Al(N(CH3)2)2Cp adsorbed on Al/Cu-terminated θ-CuAl2(101) | detailed balance with unit sticking on r²SCAN+rVV10//rev-vdW-DF2 (remark: the same calculation in rev-vdW-DF2 missed its lab check on binding energies; the surface itself rearranges) | log10(k_des/s⁻¹) at 200 °C: -6.9 | log10(k_des/s⁻¹) at 300 °C: -2.1 | log10(k_des/s⁻¹) at 400 °C: 1.2
Ir(EtCp)(chd) adsorbed on Ir(100), chd: 1,3-cyclohexadiene | detailed balance with unit sticking on rev-vdW-DF2 (remark: this method missed its lab check on binding energies; an adsorbed state has a lower form, perhaps behind a barrier) | log10(k_des/s⁻¹) at 200 °C: 0.9 | log10(k_des/s⁻¹) at 300 °C: 3.8 | log10(k_des/s⁻¹) at 400 °C: 5.8